Simulation summary

HSE06 + spin-orbit coupling gives holes in Ga4SnO8 in C2/m a thermoelectric power at 300 K and a carrier density of 1e+18 cm⁻³ of 721 μV/K, a thermoelectric power at 300 K and a carrier density of 1e+19 cm⁻³ of 523 μV/K, a thermoelectric power at 300 K and a carrier density of 1e+20 cm⁻³ of 325 μV/K and a thermoelectric power at 300 K and a carrier density of 1e+21 cm⁻³ of 131 μV/K.
HSE06 + spin-orbit coupling predicts that free carriers (electrons) in K3(CO3)F in R-3c has a thermoelectric power at 300 K and a carrier density of 1e+18 cm⁻³ of -423 μV/K, a thermoelectric power at 300 K and a carrier density of 1e+19 cm⁻³ of -231 μV/K and a thermoelectric power at 300 K and a carrier density of 1e+20 cm⁻³ of -79 μV/K.
r2SCAN + spin-orbit coupling predicts that p-type carriers in Li2ZrTeO6 in R3 has a thermoelectric power at 300 K and a carrier density of 1e+18 cm⁻³ of 777 μV/K, a thermoelectric power at 300 K and a carrier density of 1e+19 cm⁻³ of 578 μV/K, a thermoelectric power at 300 K and a carrier density of 1e+20 cm⁻³ of 380 μV/K and a thermoelectric power at 300 K and a carrier density of 1e+21 cm⁻³ of 188 μV/K.
r2SCAN + spin-orbit coupling predicts that holes in Ca2ScNbO6 in P21/c (remark: The holes are so heavy that they may hop rather than move in bands, which the calculation assumes) has a thermoelectric power at 300 K and a carrier density of 1e+18 cm⁻³ of 788 μV/K, a thermoelectric power at 300 K and a carrier density of 1e+19 cm⁻³ of 590 μV/K, a thermoelectric power at 300 K and a carrier density of 1e+20 cm⁻³ of 395 μV/K and a thermoelectric power at 300 K and a carrier density of 1e+21 cm⁻³ of 213 μV/K.
HSE06 + spin-orbit coupling predicts that p-type carriers in Ga2Te2Se in Cc has a thermoelectric power at 300 K and a carrier density of 1e+18 cm⁻³ of 399 μV/K, a thermoelectric power at 300 K and a carrier density of 1e+19 cm⁻³ of 216 μV/K, a thermoelectric power at 300 K and a carrier density of 1e+20 cm⁻³ of 98 μV/K and a thermoelectric power at 300 K and a carrier density of 1e+21 cm⁻³ of 36 μV/K.
r2SCAN + spin-orbit coupling gives electrons in 2H-WS2 in P63/mmc (remark: The undoped crystal's own electrons and holes change the coefficient by 10 μV/K or more up to 10¹⁸ per cm³ at 900 K, and the second set's often at heavier doping and lower temperature too. Those values hang on the gap, and on giving electrons and holes the same relaxation time. r2SCAN usually makes a gap too narrow. HSE06 gives these bands a gap of 1.51 eV) a thermoelectric power at 300 K and a carrier density of 1e+18 cm⁻³ of -577 μV/K, a thermoelectric power at 300 K and a carrier density of 1e+19 cm⁻³ of -380 μV/K, a thermoelectric power at 300 K and a carrier density of 1e+20 cm⁻³ of -194 μV/K and a thermoelectric power at 300 K and a carrier density of 1e+21 cm⁻³ of -75 μV/K.
HSE06 + spin-orbit coupling predicts that electrons in CaRh2O4 in Fd-3m has a thermoelectric power at 300 K and a carrier density of 1e+18 cm⁻³ of -632 μV/K, a thermoelectric power at 300 K and a carrier density of 1e+19 cm⁻³ of -435 μV/K, a thermoelectric power at 300 K and a carrier density of 1e+20 cm⁻³ of -242 μV/K and a thermoelectric power at 300 K and a carrier density of 1e+21 cm⁻³ of -86 μV/K.
r2SCAN + spin-orbit coupling predicts that free carriers (electrons) in diantimony triselenide in P21/m (remark: The undoped crystal's own electrons and holes change the coefficient by 10 μV/K or more up to 10¹⁹ per cm³ at 600 K and up to 10¹⁹ at 900 K, and the second set's often at heavier doping and lower temperature too. Those values, of which some even have their sign reversed, hang on the gap, and on giving electrons and holes the same relaxation time. r2SCAN usually makes a gap too narrow. HSE06 gives these bands a gap of 0.42 eV) has a thermoelectric power at 300 K and a carrier density of 1e+18 cm⁻³ of -294 μV/K, a thermoelectric power at 300 K and a carrier density of 1e+19 cm⁻³ of -127 μV/K, a thermoelectric power at 300 K and a carrier density of 1e+20 cm⁻³ of -73 μV/K and a thermoelectric power at 300 K and a carrier density of 1e+21 cm⁻³ of -35 μV/K.